DFT results

LuVO3 (space group Pnma) was studied in r2SCAN+U, where its axial thermal expansivity (1/a)(da/dT) at 300 K equals 3.4 10⁻⁶/K, its axial thermal expansivity (1/b)(db/dT) at 300 K equals 7.9 10⁻⁶/K and its αc(300 K) equals 10.9 10⁻⁶/K. Within r2SCAN+U and HSE06, BiVO3 (space group P2_1/c) is found to have a vibrational frequency with the highest IR intensity of 385 1/cm, a maximum IR mode intensity of 745 km/mol, a ΣI_IR of 6072 km/mol and a highest longitudinal-optic (LO) polar mode frequency of 652 1/cm. Within r2SCAN + spin-orbit coupling, holes in Cu2ScInO4 (space group P-3m1) (remark: The undoped crystal's own electrons and holes change the coefficient by 10 μV/K or more up to 10¹⁹ per cm³ at 900 K, and the second set's often at heavier doping and lower temperature too. Those values hang on the gap, and on giving electrons and holes the same relaxation time. r2SCAN usually makes a gap too narrow. HSE06 gives these bands a gap of 2.10 eV) is found to have a S at carrier concentration 1e+18 cm⁻³ and T = 900 K of 100 μV K⁻¹, a S at carrier concentration 1e+19 cm⁻³ and T = 900 K of 656 μV K⁻¹, a S at carrier concentration 1e+20 cm⁻³ and T = 900 K of 482 μV K⁻¹ and a S at carrier concentration 1e+21 cm⁻³ and T = 900 K of 282 μV K⁻¹. Within DFT-r2SCAN, covellite copper(II) sulphide is found to have a theoretical energy gap of 0.00 eV. RbNdO2 (space group R-3m) was studied in DFT-r2SCAN, where its high-frequency dielectric constant equals 3.58, its ionic permittivity equals 13.4, its refractive index n equals 1.89, its birefringence magnitude equals 0.148, its normal-incidence reflectivity from ε∞ equals 0.095 and its electronic contribution to the polarizability equals 8.33 Å³ per formula unit. CdGeN2 (space group Pna21) was studied in DFT-r2SCAN, where its vibrational Helmholtz energy A_vib at 50 K equals 71 meV/atom, its vibrational Helmholtz energy A_vib at 100 K equals 69 meV/atom, its vibrational Helmholtz energy A_vib at 200 K equals 59 meV/atom, its vibrational Helmholtz energy A_vib at 298 K equals 42 meV/atom, its vibrational Helmholtz energy A_vib at 600 K equals -46 meV/atom and its vibrational Helmholtz energy A_vib at 1000 K equals -217 meV/atom. CaZn2F6 (space group P-31m) was studied in DFT-r2SCAN, where its αe equals 3.82, its conduction-band polaron binding energy equals 203 meV, its polaron effective mass m*p (electron) equals 1.3 m_0, its valence-band Fröhlich constant equals 10.9 and its mean LO phonon frequency ωLO equals 50 meV. Within HSE06 + spin-orbit coupling, valence-band holes in Ag2MgGaF7 weberite (remark: The holes are so heavy that they may hop rather than move in bands, which the calculation assumes) is found to have a peak relaxation-time-normalized power factor at 300 K of 3.3 ×10¹⁰ W/(m K² s), a peak relaxation-time-normalized power factor at 600 K of 3.1 ×10¹⁰ W/(m K² s) and a peak relaxation-time-normalized power factor at 900 K of 3.0 ×10¹⁰ W/(m K² s). Ba3Al2F12 (space group Pnnm) was studied in DFT-r2SCAN, where its αe equals 4.69, its conduction-band polaron binding energy equals 198 meV, its polaron effective mass m*p (electron) equals 1.7 m_0 and its mean LO phonon frequency ωLO equals 39 meV. Valence-band holes in Ba2HfS4 (space group I4/mmm) was studied in r2SCAN + spin-orbit coupling (remark: The undoped crystal's own electrons and holes change the coefficient by 10 μV/K or more up to 10¹⁸ per cm³ at 900 K, and the second set's often at heavier doping and lower temperature too. Those values hang on the gap, and on giving electrons and holes the same relaxation time. r2SCAN usually makes a gap too narrow. HSE06 gives these bands a gap of 1.62 eV), where its S at carrier concentration 1e+18 cm⁻³ and T = 600 K equals 733 μV K⁻¹, its S at carrier concentration 1e+19 cm⁻³ and T = 600 K equals 535 μV K⁻¹, its S at carrier concentration 1e+20 cm⁻³ and T = 600 K equals 340 μV K⁻¹ and its S at carrier concentration 1e+21 cm⁻³ and T = 600 K equals 166 μV K⁻¹. CsTmZnTe3 (space group Cmcm) was studied in r2SCAN+rVV10, where its r.m.s. amplitude of vibration of zinc parallel to the a axis at 298 K equals 0.127 Å, its Zn rms displacement from equilibrium along b, ⟨u_b²⟩^(1/2), at 298 K equals 0.146 Å, its root-mean-square displacement of zinc along the c axis at 298 K equals 0.116 Å, its r.m.s. amplitude of vibration of tellurium parallel to the a axis at 298 K equals 0.109 Å, its Te rms displacement from equilibrium along b, ⟨u_b²⟩^(1/2), at 298 K equals 0.120 Å and its root-mean-square displacement of tellurium along the c axis at 298 K equals 0.110 Å. low-temperature trithallium lead pentabromide was studied in r2SCAN+rVV10 and r2SCAN (remark: signs depend on the cell's orientation), where its piezoelectric matrix element e14 (stress-charge form) equals 0.00 C/m2, its piezoelectric matrix element e25 (stress-charge form) equals 0.08 C/m2 and its piezoelectric matrix element e36 (stress-charge form) equals -0.01 C/m2.